crystal	space group	system	method	remark	result
Pb3CdSeTe3	Pmmm	-1.2% uniaxial strain along [010]	PBE	-	atomic volume 32.4 Å3/atom
Ba2SnTiO6	P4/mmm	Pmm2 starting configuration	LDA	doubtful: it includes the strain energy of another functional's geometry	energy relative to the P4/mmm phase 0.07 meV/atom